{"compound": "ReOF4(100) slab", "space_group": "C2/c", "system": "outermost layer 2 F, subsurface OF", "method": "r²SCAN+rVV10", "surface formation energy [J/m^2]": 0.13}
{"compound": "TiMoCu(100) slab", "space_group": "P4/nmm", "system": "outermost layer half a layer of TiMoCu, subsurface TiMoCu", "method": "DFT (r2SCAN)", "surface formation energy [J/m^2]": 2.88}
{"compound": "Sc3Rh4Cu(11-20) slab", "space_group": "R-3m", "system": "outermost layer Sc3Rh4Cu, subsurface Sc3Rh4Cu", "method": "DFT (r2SCAN)", "surface formation energy [J/m^2]": 1.82}
{"compound": "MAB phase Mn2AlB2(001) slab", "space_group": "Cmmm", "system": "outermost layer half a layer of Mn, subsurface AlB2", "method": "DFT (r2SCAN)", "surface formation energy [J/m^2]": 2.43}
{"compound": "Rb2SnCl6", "space_group": "Fm-3m", "system": "(111) surface, ending in RbCl3 over Sn", "method": "r²SCAN+rVV10", "surface formation energy [J/m^2]": 0.16}
{"compound": "RbPrTe4", "space_group": "P4/nbm", "system": "(001) surface, ending in half a plane of Rb over 2 Te", "method": "r²SCAN+rVV10", "remark": "The ionisation energy lies outside the usual range, so it may be wrong", "surface formation energy [J/m^2]": 0.36}
{"compound": "Ca6Sn2Ge(10-10) slab", "space_group": "P-62m", "system": "outermost layer half a layer of Ca2Ge, subsurface Ca", "method": "DFT (r2SCAN)", "surface formation energy [J/m^2]": 0.82}
{"compound": "Ba3Al2Sn2(001) slab", "space_group": "Immm", "system": "outermost layer Ba, subsurface Sn", "method": "DFT (r2SCAN)", "surface formation energy [J/m^2]": 0.31}